First-principles data

porous OSG (SiCOH) with CH3/Si = 2/3 (Si₂₇C₁₈O₄₅H₅₄ cell), reaction Si-CH3 + NH3 → Si-NH2 + CH4 of one molecule with one Si-CH3 bond, at one 1.84 Å bond picked as typical, with the attacked Si bonded to 3 O and 1 C, and the leaving C to 3 H and 1 Si at angles of 111°, 111° and 112° to the bond, with the molecule beside it, before it reacts / r²SCAN+rVV10 (remark: the glass is a bond-switching model) / Si(attacked)–C(leaving) distance: 1.84 Å / Si–N distance (attacked atom to the molecule's N): 4.79 Å / distance of the transferred hydrogen atom from the molecule's nitrogen atom: 1.02 Å / distance between the leaving C and the transferred H: 3.98 Å
non-crystalline SiOCN with 11 atom % H (represented by Si₄₀O₄₀N₁₈C₁₀H₁₄), reaction Si-C + NH3 → Si-NH2 + H-C of one molecule with one Si-C bond, at one 1.98 Å bond picked for a low transition state and for a low product, with the attacked Si bonded to 2 O, 1 N and 1 C, and the leaving C to 2 H and 2 Si at angles of 97°, 109° and 140° to the bond, with the molecule beside it, before it reacts / r²SCAN+rVV10 (remark: the glass is a bond-switching model; other bonds change too) / Si(attacked)–C(leaving) distance: 2.00 Å / Si–N distance (attacked atom to the molecule's N): 3.14 Å / distance of the transferred hydrogen atom from the molecule's nitrogen atom: 1.02 Å / distance between the leaving C and the transferred H: 2.82 Å
a-SiCN:H (39 at.% H, Si₃₆N₂₂C₂₈H₅₄), reaction Si-C + HF → Si-F + H-C of one molecule with one Si-C bond, at one 1.89 Å bond picked for a low product, with the attacked Si bonded to 1 H, 1 N and 2 C, and the leaving C to 1 H and 3 Si at angles of 90°, 110° and 146° to the bond, in the product / r²SCAN+rVV10 (remark: the glass is a bond-switching model) / Si(attacked)–C(leaving) distance: 3.70 Å / Si–F distance (attacked atom to the molecule's F): 1.62 Å / distance of the transferred hydrogen atom from the molecule's fluorine atom: 3.40 Å / distance between the leaving C and the transferred H: 1.10 Å
hydrogen-free silicon oxycarbide glass with 9 atomic percent carbon (simulated as Si₄₂C₁₀O₆₄), reaction Si-C + NH3 → Si-NH2 + H-C of one molecule with one Si-C bond, at one 1.96 Å bond picked for a low product, with the attacked Si bonded to 3 O and 1 C, and the leaving C to 4 Si at angles of 105°, 106° and 127° to the bond, in the product / r²SCAN+rVV10 (remark: the glass is a bond-switching model) / Si(attacked)–C(leaving) distance: 3.79 Å / Si–N distance (attacked atom to the molecule's N): 1.67 Å / distance of the transferred hydrogen atom from the molecule's nitrogen atom: 4.37 Å / distance between the leaving C and the transferred H: 1.10 Å
a-SiCN:H (21 at.% H, Si₄₆N₃₂C₂₆H₂₈), reaction Si-C + H2O → Si-OH + H-C of one molecule with one Si-C bond, at one 1.92 Å bond picked as typical, with the attacked Si bonded to 1 H, 1 N and 2 C, and the leaving C to 4 Si at angles of 97°, 111° and 119° to the bond, with the molecule beside it, before it reacts / r²SCAN+rVV10 (remark: the glass is a bond-switching model) / Si(attacked)–C(leaving) distance: 1.99 Å / Si–O distance (attacked atom to the molecule's O): 1.98 Å / distance of the transferred hydrogen atom from the molecule's oxygen atom: 1.03 Å / distance between the leaving C and the transferred H: 2.72 Å
organosilicate glass (SiCOH) with 25% of its bridges as Si-CH₂-Si (Si₃₂C₁₆O₄₈H₃₂ model), reaction Si-C + NH3 → Si-NH2 + H-C of one molecule with one Si-C bond, at one 1.87 Å bond picked as typical, with the attacked Si bonded to 2 O and 2 C, and the leaving C to 2 H and 2 Si at angles of 109°, 110° and 111° to the bond, in the product / r²SCAN+rVV10 (remark: the glass is a bond-switching model) / Si(attacked)–C(leaving) distance: 4.13 Å / Si–N distance (attacked atom to the molecule's N): 1.70 Å / distance of the transferred hydrogen atom from the molecule's nitrogen atom: 2.79 Å / distance between the leaving C and the transferred H: 1.09 Å
non-crystalline SiBCN with 8 atom % H (represented by Si₂₈B₂₄N₅₄C₈H₁₀), reaction Si-C + H2 → Si-H + H-C of one molecule with one Si-C bond, at one 1.9 Å bond picked as typical, with the attacked Si bonded to 3 N and 1 C, and the leaving C to 2 B and 2 Si at angles of 99°, 107° and 119° to the bond, in the product / r²SCAN+rVV10 (remark: the glass is a bond-switching model) / Si(attacked)–C(leaving) distance: 3.47 Å / Si(attacked)–H(attacking, from the molecule) distance: 1.43 Å / H(attacking)–H(transferred) distance: 3.18 Å / distance between the leaving C and the transferred H: 1.11 Å
organosilicate glass (SiCOH) with one methyl group to three Si (modelled as Si30C10O55H30), reaction Si-CH3 + NH3 → Si-NH2 + CH4 of one molecule with one Si-CH3 bond, at one 1.83 Å bond picked for a low product, with the attacked Si bonded to 3 O and 1 C, and the leaving C to 3 H and 1 Si at angles of 109°, 112° and 113° to the bond, with the molecule beside it, before it reacts / r²SCAN+rVV10 (remark: the glass is a bond-switching model) / Si(attacked)–C(leaving) distance: 1.88 Å / Si–N distance (attacked atom to the molecule's N): 2.06 Å / distance of the transferred hydrogen atom from the molecule's nitrogen atom: 1.02 Å / distance between the leaving C and the transferred H: 2.83 Å
non-crystalline SiC hydrogenated to 42 at.% H (cell formula Si₄₀C₄₄H₆₀), reaction Si-CH3 + HCl → Si-Cl + CH4 of one molecule with one Si-CH3 bond, at one 1.88 Å bond picked for a low transition state and as typical, with the attacked Si bonded to 4 C, and the leaving C to 3 H and 1 Si at angles of 106°, 108° and 120° to the bond, with the molecule beside it, before it reacts / r²SCAN+rVV10 (remark: the glass is a bond-switching model) / Si(attacked)–C(leaving) distance: 1.89 Å / Si–Cl distance (attacked atom to the molecule's Cl): 3.64 Å / distance of the transferred hydrogen atom from the molecule's chlorine atom: 1.29 Å / distance between the leaving C and the transferred H: 2.76 Å